When the gas-phase protolysis MoO2Cl2 + HN(CH3)2 → MoO2(N(CH3)2)Cl + HCl is calculated with PBE0-D3(BJ)//ωB97X-D3(BJ) (remark: the same calculation in ωB97M-V missed its lab check on transition metals' reaction enthalpies), the ΔH_rxn at 298 K is 8.3 kJ/mol.
When the gas-phase reaction Mo(NEt2)6 → MoH(NEt2)5 + EtN=CHMe is calculated with r2SCAN-D4//PBE0-D3(BJ) (remark: not checked against measurements; a species has a lower, rearranged form), the enthalpy of reaction at 298 K is 116.9 kJ/mol.
When the gas-phase reaction CH2NH → CH2N + H is calculated with CCSD(T)//PBE0-D3(BJ), the enthalpy of reaction at 298 K is 366.9 kJ/mol.
We ran PBE0-D3(BJ) on the gas-phase reaction GeF4 + H2O → GeF3(OH) + HF (remark: not checked against measurements) and found that its enthalpy of reaction at 298 K is 10.6 kJ/mol and its ΔS of reaction at T = 298 K and p = 1 bar is 20 J/(mol K).
When the gas-phase reaction SeF2 + H2O → SeF(OH) + HF is calculated with PBE0-D3(BJ) (remark: not checked against measurements), the enthalpy of reaction at 298 K is -19.3 kJ/mol and the ΔS of reaction at T = 298 K and p = 1 bar is -1 J/(mol K).
When the gas-phase protolysis Rh(cod)Cp + CH3OH → Rh(CH3O)(cod) + CpH (cod: 1,5-cyclooctadiene) is calculated with r2SCAN-D4//ωB97X-D3(BJ) (remark: the same calculation in ωB97M-V missed its lab check on transition metals' reaction enthalpies), the ΔH_rxn at 298 K is 145.5 kJ/mol.
We ran ωB97M-V//PBE0-D3(BJ) on the gas-phase reaction SiH3N(C(CH3)(NCH3))(CH3) → CH3NC(CH3)NCH2 + SiH4 (remark: not checked against measurements) and found that its enthalpy of reaction at 298 K is 174.2 kJ/mol.
We ran ωB97M-V//PBE0-D3(BJ) on the gas-phase reaction SeBr2 + NH3 → SeBr(NH2) + HBr (remark: not checked against measurements) and found that its enthalpy of reaction at 298 K is 27.2 kJ/mol, its reaction Gibbs energy, Δ_rG, at T = 298 K and p = 1 bar is 28 kJ/mol, its reaction Gibbs energy, Δ_rG, at T = 500 K and p = 1 bar is 28 kJ/mol and its reaction Gibbs energy, Δ_rG, at T = 700 K and p = 1 bar is 28 kJ/mol.
When the gas-phase reaction MoCl5 + cyclo[OSiH2OSiH2] → Mo(OSiH2OSiH2Cl)Cl4 (second reactant: a molecular model of a siloxane ring of two Si; surface modeled: silica) is calculated with PBE0-D3(BJ)//ωB97X-D3(BJ) (remark: not checked against measurements), the ΔH_rxn at 298 K is -157.2 kJ/mol.
When the gas-phase reaction WO2F2 + H2 → WO2HF + HF is calculated with ωB97M(2)//PBE0-D3(BJ) (remark: not checked against measurements), the enthalpy of reaction at 298 K is 111.7 kJ/mol.
We ran CCSD(T)//PBE0-D3(BJ) on the gas-phase reaction BiH2(NHMe) → BiH3 + HN=CH2 (remark: not checked against measurements) and found that its enthalpy of reaction at 298 K is 74.1 kJ/mol.
When the gas-phase silylation Ta((CH3)3CN)(N(CH3)2)3 + SiH4 → Ta((CH3)3CN)(N(CH3)2)2(SiH3) + HN(CH3)2 is calculated with PW6B95-D3(BJ)//ωB97X-D3(BJ) (remark: not checked against measurements), the ΔH_rxn at 298 K is 76.6 kJ/mol.